Computed values

grain boundary diffusion of Zr along the Σ5 (210)[001] symmetric tilt grain boundary in fcc Rh
functional: r²SCAN
remark: this method missed its lab check
ΔE_sub of Zr relative to the most stable Zr state there: 0.00 eV
energy of the Zr–vacancy complex on Rh sites above the most stable Zr configuration there: 0.16 eV
relative energy of the Zr interstitial or interstitialcy, referenced to the most stable Zr state there: 1.01 eV

interstitially incorporated Na in amorphous Ru50Ti50, relaxed from the largest voids, mean over sites
functional: RPBE on r2SCAN geometries
remark: the same calculation in r2SCAN missed its lab check; a learned potential made the glass; single hops understate the barrier to diffusion
lowest barrier for a single hop: 0.69 eV

N on Se's site beside N on Se's site across the layer in free-standing monolayer 2H-MoSe2
functional: HSE
remark: not checked against measurements
formation enthalpy of the neutral defect with respect to N2(g) and Se(s): 3.23 eV

metal-ferroelectric-metal stack of (111)-oriented Pca2_1 Hf0.5Zr0.5O2 and Ir(111) electrodes at zero bias, 6 cation planes thick, ordered alloy, fcc Ir strained to fit the film, abrupt single-domain model, polarization counted from cubic fluorite, with 1/2 O added and 1/2 H added for each outermost cation at its top interface
functional: r2SCAN+rVV10
remark: not checked against measurements
interface-averaged electron Schottky barrier in the up-polarized state minus that in the down-polarized state: 0.13 eV
energy difference between polarization states (up minus down): -0.35 J/m²
top-electrode voltage at which both polarization states are equally stable (to first order): 0.49 V

gas-phase dissociative electron attachment e⁻ + BCl2(hmds) → BCl(hmds)⁻ (rearranged) + Cl, hmds: bis(trimethylsilyl)amido
functional: PBE0-D3(BJ)//ωB97X-D3(BJ)
remark: not checked against measurements
thermodynamic threshold (T = 0 K): 2.77 eV

Si-N bond breaking by aqueous NH4⁺/HF2⁻ etchant in the Si nitride model cluster Si(OH)F2-NHSiH3, 3 further explicit waters, etchant at 1 mol/L, its parts already together, an alternative to the lowest path found, associative path
functional: PBE0-D3(BJ)/SMD//B3LYP-D4
remark: this method missed its lab check; ωB97M-V's Si-N barriers are far below those from measured etch rates
free energy of activation ΔG_act (25 °C, max. rise from reactants or any prior minimum): 33.7 kJ mol⁻¹

gaseous TiCp(NMe2), name: (cyclopentadienyl)(dimethylamido)titanium
functional: G0W0@ωB97X-D3(BJ)//ωB97X-D3(BJ)
remark: not checked against measurements
ionization energy of occupied level 13, counted from the highest, degenerate levels grouped: 15.5 eV
ionization energy of occupied level 14, counted from the highest, degenerate levels grouped: 17.4 eV
ionization energy of occupied level 15, counted from the highest, degenerate levels grouped: 17.8 eV
ionization energy of occupied level 16, counted from the highest, degenerate levels grouped: 19.6 eV
ionization energy of occupied level 17, counted from the highest, degenerate levels grouped: 22.4 eV
ionization energy of occupied level 18, counted from the highest, degenerate levels grouped: 26.7 eV

V_Ga(H)_3 defect near the interface of an Al2O3 overlayer on GaN(0001), 0.8 Å into the GaN from interface 1, the Ga face, (0001), of GaN against Al2O3
functional: HSE
remark: one site in one model; the defect moves or rebonds away from this site; includes a wider rearrangement of the stack; not checked against measurements
binding energy (positive if bound) relative to 3 separate atoms of interstitial H 5.1 Å into the GaN (Fermi level at mid-gap of GaN): 9.21 eV

B1-phase Al0.75Sc0.25N with Ca occupying 8.33% and Hf occupying 8.33% of cation sites, stress-free, one quasi-random Al28Sc12Hf4Ca4N48 cell
functional: GGA-PBEsol
remark: not checked against measurements
unit-cell dimension a: 4.293 Å

gas-phase formation of GeCl3N(CH3)2 and HCl from GeCl4 and HN(CH3)2 by protonolysis
functional: ωB97M-V//ωB97X-D3(BJ)
remark: this method missed its lab check on activation energies; the saddle lies below the separated products
activation enthalpy ΔH‡ at 298 K for the singlet pathway from isolated reactants: 22.6 kJ mol⁻¹

monoclinic HfO2 (P21/c), Nb on Hf's site next to interstitial H, charge -1, spin 1/2, about C1 symmetry, nucleus: Nb with 1 H at 1.76 Å and 7 O at 2.08 to 2.32 Å, part of the defect and with the most spin
functional: DD-PBE0 on HSE06 geometries
remark: transition-metal guests' couplings missed their lab check; the orbital term is left out, and may be large
axial part (A∥ − A_iso)/2 of the niobium-93 hyperfine tensor: -98.8 MHz

gaseous Rh(CO), name: carbonylrhodium
functional: G0W0@ωB97X-D3(BJ)//ωB97X-D3(BJ)
remark: not checked against measurements
ionization energy of occupied level 1, counted from the highest, degenerate levels grouped: 7.5 eV
ionization energy of occupied level 2, counted from the highest, degenerate levels grouped: 8.2 eV
ionization energy of occupied level 3, counted from the highest, degenerate levels grouped: 9.0 eV
ionization energy of occupied level 4, counted from the highest, degenerate levels grouped: 9.3 eV
ionization energy of occupied level 5, counted from the highest, degenerate levels grouped: 9.6 eV
ionization energy of occupied level 6, counted from the highest, degenerate levels grouped: 10.0 eV

gaseous GaMe2(iPr-amd), name: (N,N'-diisopropylacetamidinato)dimethylgallium
functional: ωB97M-V//ωB97X-D3(BJ)
remark: the ion is at best metastable
C 2p contribution to the orbital occupied by the extra electron at the optimized anion geometry: 46 %
N 2p contribution to the orbital occupied by the extra electron at the optimized anion geometry: 28 %
H 1s contribution to the orbital occupied by the extra electron at the optimized anion geometry: 8 %
C 2s contribution to the orbital occupied by the extra electron at the optimized anion geometry: 6 %
Ga 4p contribution to the orbital occupied by the extra electron at the optimized anion geometry: 5 %
weight of the relaxed anion's excess-electron orbital outside the span of the occupied free-atom shells: 8 %

4H-silicon carbide, Al-on-C substitution, on the quasi-cubic site of C, net spin 1 μB at charge +4 and 2 μB at charge +3
functional: HISS + one-dimensional multiphonon theory with HSE06 coupling
remark: it has rearranged away from the named sites; the spin is unsure; one vibration describes it poorly; an unsure charge correction; the repulsion is overstated; such values missed their lab check badly, and real capture can be far faster
hole capture cross section by direct multiphonon emission at 300 K for the defect in charge state +3: 4.1e-23 cm²

amorphous indium zinc oxide with an atomic In:Zn ratio of 1:3, In atom (bonded to 5 O; 3.80 Å from the defect) at an O vacancy with one H 3.5 Å away (charge -1; as H on metal; the missing O was bonded to 1 In and 3 Zn; the metals nearest to the vacant site are Zn at 1.5 Å, Zn at 2.0 Å, Zn at 2.1 Å, In at 2.1 Å and In at 3.5 Å)
functional: r²SCAN
remark: not checked against measurements; a learned potential made the glass; it may ionize in a larger cell; metals trap two of the electrons, and in HSE06 such forms are almost never as stable as charge +1; without the cell's charged background, about 0.2 eV higher per unit of positive charge; with the core hole its sign may differ
initial-state In 1s core-level shift (CLS) from the mean In binding energy in the defect-free film: 0.19 eV
initial-state In 1s core-level binding energy shift relative to the same atom in the defect-free structure: -0.10 eV

indium nitride (InN), C-on-In substitution, charge +1, C relaxed off the site
functional: r²SCAN
C displacement from the ideal lattice site: 0.71 Å